We ran r2SCAN on molybdenum on the aluminum site near the interface of a-Al$_2$O$_3$ on a-InGaZnO$_4$ (site in the amorphous Al$_2$O$_3$ film, 0.6 Å off interface 2, CN = 4 (O)) (remark: one site in one model; one charge is only metastable; includes a wider rearrangement of the stack; not converged with the cell's size; an unsure charge correction; the same calculation in HSE06 missed its lab check) and found that its transition level above valence band of amorphous InGaZnO4 (+3/+2) is 1.83 eV.
We ran HSE06 on carbon on the oxygen site near the interface of a-HfO$_2$ on a-InGaZnO$_4$ (in the amorphous InGaZnO$_4$, 3.1 Å away from interface 1) (remark: one site in one model; a metastable level; the glass itself may hold the carrier; includes a wider rearrangement of the stack; its depth differs with its charge; this method missed its lab check) and found that its transition level above valence band of amorphous InGaZnO4 (+3/+2) is 2.60 eV.
When zinc on the silicon site near the interface of a-SiO$_2$ on a-InGaZnO$_4$ (site in the amorphous SiO$_2$ film, 5.7 Å off interface 2, CN = 4 (O)) is calculated with HISS (remark: one site in one model; includes a wider rearrangement of the stack; involves a charge at which the stack's own anions bond to each other; the same calculation in HSE06 missed its lab check), the transition level above valence band of amorphous InGaZnO4 (0/-2) is 2.56 eV.